Task: estimate the rev-vdW-DF2 result for the reaction Rh(PF3)* → Rh* + PF3* on Al/Rh-terminated RhAl(110) (remark: this method puts whole depositions too far uphill).
Answer: reaction energy (each species adsorbed separately) 0.05 eV

Task: estimate the HSE06 on r2SCAN geometries result for an O atom (bonded to 3 Ga at 1.87 to 1.92 Å) in a-In-Ga-O (cation ratio In:Ga = 1:5) (pristine structure from quench run 2) (remark: such values missed their lab check; a learned potential made the glass).
Answer: quadrupole coupling C_Q of ¹⁷O 7.16 MHz

Task: estimate the r²SCAN result for B_i at the (110) twin boundary in NiSi (MnP structure) (GB solute coverage = 1.47 atoms nm⁻²).
Answer: shortest B-Si distance 1.96 Å, shortest B-Ni distance 1.99 Å, Bader charge of the B solute -1.43 e and expansion normal to the boundary, relative to the clean one 0.13 Å

Task: estimate the HSE result for a Ga atom (bonded to 3 O at 1.82 to 1.86 Å and 1 N at 1.91 Å; bonded to the added N; 6.6 Å into the amorphous InGa3Zn2O8 from the interface) at an O vacancy with added N (charge 0; spin moment 1 μB; 6.4 Å into the amorphous InGa3Zn2O8 from the interface) in a stack of a-HfO2 on a-InGa3Zn2O8 (remark: one small model of the interface).
Answer: intrinsic-atomic-orbital (IAO) charge of Ga (ground state) 1.02 e